Computed values

HSE06 gives Si on Ga's site next to a vacancy of Ga in wurtzite GaN (P63mc) (charge +1, spin 3/2, about C1 symmetry, nucleus: Ga with 4 N at 1.93 to 1.94 Å, 3.89 Å from the atom with the most spin, mean of 2 alike) (remark: a state with opposed spins is lower; the ground state is unsure; the isotropic part lacks core polarization) a gallium-69 hyperfine parameter along the principal axis of weakest coupling of -34.6 MHz, a ⁶⁹Ga principal hyperfine coupling constant (second largest in magnitude) of -34.8 MHz and a ⁶⁹Ga A-tensor eigenvalue of largest magnitude of -35.8 MHz.

HSE06 predicts that Zn on the Ga site in beta-gallia (C2/m, no. 12) (charge 0, spin 1/2, on the Ga site with 4 O at a mean 1.84 Å, about Cs symmetry, nucleus: Ga with 4 O at 1.83 to 1.87 Å, 4.43 Å from the atom with the most spin, mean of 2 alike) (remark: the isotropic part lacks core polarization) has a gallium-69 hyperfine parameter along the principal axis of weakest coupling of -1.67 MHz, a ⁶⁹Ga principal hyperfine coupling constant (second largest in magnitude) of -3.81 MHz and a ⁶⁹Ga A-tensor eigenvalue of largest magnitude of -4.10 MHz.

HSE06 gives a defect pair of Sn on the Ga site and a Zn monovacancy in monoclinic IGZO (P2/m, no. 10) (Ga and Zn ordered in rows, charge 0, spin 1/2, about C1 symmetry, nucleus: Ga with 5 O at 1.86 to 2.18 Å, 4.46 Å from the atom with the most spin) (remark: this charge is never the stable one; the isotropic part lacks core polarization) a gallium-69 hyperfine parameter along the principal axis of weakest coupling of -5.42 MHz, a ⁶⁹Ga principal hyperfine coupling constant (second largest in magnitude) of -6.44 MHz and a ⁶⁹Ga A-tensor eigenvalue of largest magnitude of -6.66 MHz.